Computed values

r2SCAN gives the (110) tetragonal V₅Cr₃ surface [P4/mmm] (4.1 Å thick film) an E_vac − E_F of 4.7 eV.

rMS-RPBEl gives the (110) surface of LiZrRhPb [F-43m] (6.9 Å film) an E_vac − E_F of 3.0 eV.